Calculated properties

1. tetragonal Hf$_{2}$Ge$_{2}$SeS (#99): HSE06 HfGeSe–HfGeS mixing energy (P4/nmm endmembers as reference) 12.92 meV atom⁻¹
2. tetragonal Hf$_{4}$Ge$_{4}$Se$_{3}$S (#107): HSE06 HfGeSe–HfGeS mixing energy (P4/nmm endmembers as reference) 9.463 meV atom⁻¹